Calculated properties

crystal & case & functional & remark & ⁷¹Ga quadrupolar coupling constant C_Q [MHz] \\
\hline
InGaZnO$_4$ with an amorphous structure & Ga atom (bonded to 4 O; 3.55 Å from the defect) at an O vacancy holding one H (charge +1; as H on metal; the missing O was bonded to 2 In, 1 Ga and 1 Zn; nearest metals Ga at 1.7 Å, In at 2.4 Å, Zn at 2.6 Å, In at 2.8 Å and Zn at 3.2 Å) & HSE06 on r2SCAN geometries & such values missed their lab check; a learned potential made the glass & 13.2 \\